Calculated properties

We ran r2SCAN on BSi$_{3}$Ta$_{5}$ (space group #193) and found that its cell volume per atom is 15 Å3/atom.

We ran r2SCAN on Ta2Co3Ni3 (space group Pmmm) and found that its total spin magnetic moment with spin-orbit coupling is 0.81 μB per formula unit.

We ran r²SCAN+rVV10 on AgReCl$_{6}$ (silver rhenium chloride) (space group #12) and found that its distance to the convex hull is 27 meV/atom, its cohesive energy per atom is 3.17 eV per atom, its density is 4.34 g/cm³ and its formation energy per atom including spin-orbit coupling is -0.788 eV per atom.

When B$_{2}$CaO$_{6}$Si (space group #148) is calculated with r²SCAN shifted to the HSE06 gap, the ordinary refractive index at 589 nm is 1.73 and the refractive index n$_{c}$ at 589 nm is 1.67.

We ran r²SCAN+rVV10 shifted to the HSE06 gap on C$_{16}$H$_{15}$BrN$_{2}$S$_{2}$ (space group #2) and found that its refractive index in the long-wavelength limit is 1.89, its electronic contribution to the dielectric constant is 3.58, its refractive index at 589 nm is 1.97, its Δn(λ → ∞) is 0.512, its optical anisotropy Δn (589 nm) is 0.635 and its Abbe number is 13.

We ran r2SCAN on LaPd2Sn (space group P63/mmc) and found that its cell volume per atom is 22 Å3/atom.

When Ni2RhIr2 (space group C2/m) is calculated with r2SCAN, the 3d-projected electron count per Ni site in the occupied bands is 8.8, the centroid of the occupied Ni 3d PDOS (E$_{F}$ = 0) is -1.96 eV, the 4d-projected electron count per Rh site in the occupied bands is 8.2, the centroid of the occupied Rh 4d PDOS (E$_{F}$ = 0) is -3.33 eV, the 5d-projected electron count per Ir site in the occupied bands is 7.9 and the centroid of the occupied Ir 5d PDOS (E$_{F}$ = 0) is -3.83 eV.

We ran HSE06 on C$_{22}$H$_{10}$Br$_{2}$F$_{4}$ (space group #2) and found that its calculated lowest direct bandgap is 3.19 eV and its calculated E$_{gap}$ with SO coupling is 3.19 eV.

When Sr2Pt3AuSi4 (space group P-4m2) is calculated with r2SCAN, the total DOS at the Fermi energy calculated with SOC is 0.38 per eV per atom.

We ran r2SCAN on the Nb-Mn-Ir compound NbMnIr$_{2}$ (space group #123) and found that its unscreened Drude plasma energy is 3.94 eV, its unscreened plasma energy (minimum over polarisation directions) is 3.52 eV, its position of the lowest plasmon resonance is 14.09 eV, its percentage of solar radiation absorbed by an opaque slab is 40 %, its visible light transmittance of a 10 nm film is 12 % and its energy width ΔE of the hyperbolic window is 0.00 eV.

When Hf$_{3}$CuAl$_{3}$Ge$_{2}$ (hafnium copper aluminum germanide) (space group #189) is calculated with r2SCAN, the reflectivity (450 nm) is 54 %, the reflectivity (550 nm) is 53 %, the reflectivity (633 nm) is 53 % and the reflectivity (650 nm) is 53 %.

We ran r2SCAN on Hf2AuAl2 (space group C2/m) and found that its interband imaginary permittivity ε″ at 3 eV is 11 and its interband imaginary permittivity ε″ at 5 eV is 11.

When BaZn2 (space group C2/c) is calculated with r2SCAN, the mean atoms-in-molecules (AIM) basin volume for Ba is 28.3 Å^3 and the mean atoms-in-molecules (AIM) basin volume for Zn is 24.5 Å^3.

When Ca$_{2}$NiZn$_{3}$Ge$_{4}$ (calcium nickel zinc germanide) (space group #115) is calculated with r2SCAN, the mean interband ε″ (800–2500 nm) is 27.

When As$_{2}$F$_{8}$Pd (space group #12) is calculated with HSE06, the calculated electronic band gap is 2.8 eV.

When Li$_{8}$Mn$_{4}$O$_{11}$ (lithium manganese oxide) (space group #1) is calculated with HSE06, the calculated electronic band gap is 3.3 eV.

We ran r²SCAN+rVV10 on Bi$_{2}$Cu$_{2}$O$_{4}$SrTe$_{2}$ (space group #139) and found that its shear modulus is 24.8 GPa, its Young's modulus is 62.6 GPa, its Poisson's ratio is 0.26, its density is 7.35 g/cm³, its B is 36.4 GPa and its universal elastic anisotropy index is 1.4.

When K$_{3}$Pu$_{2}$ZrS$_{6}$ (potassium plutonium zirconium sulfide) (space group #12) is calculated with r²SCAN+rVV10, the total DOS at the Fermi energy calculated with SOC is 0.39 per eV per atom.

When Ti$_{3}$RhAl$_{2}$N (titanium rhodium aluminum nitride) (space group #227) is calculated with r2SCAN, the PDOS(E$_{F}$) of titanium 3d orbitals per eV per atom of Ti is 0.83, the PDOS(E$_{F}$) of rhodium 4d orbitals per eV per atom of Rh is 0.41, the PDOS(E$_{F}$) of aluminum 3p orbitals per eV per atom of Al is 0.34 and the PDOS(E$_{F}$) of nitrogen 2p orbitals per eV per atom of N is 0.034.

We ran r2SCAN on the La-Y-Ru compound LaYRu (space group #189) and found that its V$_{zz}$(La) is -5.83 ×10²¹ V/m², its La quadrupolar asymmetry parameter η$_{Q}$ is 0.93, its absolute value of the nuclear quadrupole coupling constant of lanthanum is 29.0 MHz, its highest NQR transition frequency for La is 5.65 MHz, its V$_{zz}$(Y) is -2.05 ×10²¹ V/m² and its Y quadrupolar asymmetry parameter η$_{Q}$ is 0.67.

When LaMgNi4 (space group F-43m) is calculated with r2SCAN, the site-averaged Ni spin moment (incl. induced contributions) is 0.18 μB.

When VSbF5 (space group C2/c) is calculated with HSE06, the calculated electronic band gap is 2.2 eV.

When Mg$_{2}$Sc$_{3}$CrS$_{8}$ (magnesium scandium chromium sulfide) (space group #166) is calculated with r2SCAN, the cell volume per atom is 21 Å3/atom.

We ran r2SCAN on Ca$_{2}$YOsO$_{6}$ (calcium yttrium osmium oxide) (space group #14) and found that its effective mass of electrons is 1.20 m_e.

We ran r2SCAN on Cr$_{3}$GeNa$_{3}$Se$_{8}$ (space group #166) and found that its formation energy per atom is -0.9 eV per atom.

When CaRuB$_{4}$ (calcium ruthenium boride) (space group #65) is calculated with r2SCAN, the ω$_{p}$ is 3.15 eV, the square root of the mean-square Fermi velocity is 3.57 ×10⁵ m/s, the resistivity–mean free path product (ρλ) is 18.7 ×10⁻¹⁶ Ω m², the lowest Drude plasma frequency is 2.22 eV, the ω$_{p}$,max is 3.89 eV and the best-axis ρλ is 12.4 ×10⁻¹⁶ Ω m².

When Ca$_{2}$Ni$_{3}$CuP$_{4}$ (calcium nickel copper phosphide) (space group #115) is calculated with r2SCAN, the NN Ni–P separation is 2.26 angstrom, the NN Cu–P separation is 2.36 angstrom and the NN Ca–P separation is 3.00 angstrom.

When HfZrP$_{2}$ (hafnium zirconium phosphide) (space group #164) is calculated with r2SCAN (remark: metallic, and in good metals electrons carry most of the heat), the B/G ratio is 1.67, the P-wave velocity V$_{P}$ is 5.93 km/s, the speed of sound (transverse waves) is 3.42 km/s, the mean sound velocity v$_{m}$ is 3.80 km/s, the Debye temperature θ$_{D}$ is 428 K and the κ$_{ph}$,min is 1.0 W/m·K.

We ran r²SCAN+rVV10 on LaCu$_{3}$Te$_{3}$ (lanthanum copper telluride) (space group #148) and found that its formation energy per atom is -0.7 eV per atom.

We ran r2SCAN on Pt5Zn2Si (space group Pbam) and found that its ρλ along the worst axis is 36.3 ×10⁻¹⁶ Ω m².

When the Ni-Pt-Zn compound Ni$_{4}$Pt$_{5}$Zn (space group #123) is calculated with r2SCAN, the average partial charge on nickel by Bader partitioning is 0.44 e, the average partial charge on platinum by Bader partitioning is -0.48 e and the average partial charge on zinc by Bader partitioning is 0.64 e.

When TlMnGe2Br8 (space group P-1) is calculated with HSE06, the size of the largest magnetic moment inside any manganese atomic sphere is 3.95 μB.